Formula & Symmetry & Theory & Volume [Å³/atom] \\
\hline
Ni3Ru & Pmmn, orthorhombic & SevenNet-l3i5 (machine-learned potential) & 12 \\